Simulation summary

Within DFT (r2SCAN), Cu3Ag (P4/nmm) is found to have a reflectivity (450 nm) of 63 %, a reflectivity (550 nm) of 69 %, a reflectivity (633 nm) of 77 % and a reflectivity (650 nm) of 80 %.

Within r²SCAN+U, V3O4F2 (Pc) is found to have a TC of 220 K, a mean-field estimate of the ordering temperature of 313 K, a Curie-Weiss temperature θCW of 277 K, an energy width of the spin-wave spectrum of 199 meV, a spin wave stiffness parameter Dsw of 169 meV Å² and an exchange constant A of 3.5 pJ/m.